DFT results

Within r2SCAN+rVV10, one NO molecule in SiO2 (amorphous) (at one cell's bottleneck, in a ring of 9 Si and 9 O atoms, centred 2.25 Å from the nearest atom of the undisturbed glass, closest contact O to O 2.51 Å, at the transition state) (remark: a learned potential made the glass; the search can miss sites where the gas takes an electron or reacts) is found to have a harmonic vibrational frequency of the guest's highest mode with the glass atoms frozen of 1980 cm^-1, a harmonic vibrational frequency of the guest's 2nd highest mode with the glass atoms frozen of 290 cm^-1, a 3rd highest harmonic frequency of the guest (host atoms fixed) of 250 cm^-1, an ω_harm of the guest (4th highest mode, fixed host) of 140 cm^-1 and an ω_harm of the guest (5th highest mode, fixed host) of 100 cm^-1.